Simulation summary

crystal & case & method & V–F distance [Å] \\
\hline
gaseous VF⁺ & quartet, cation of: vanadium monofluoride & ωB97X-D3(BJ) & 1.723 \\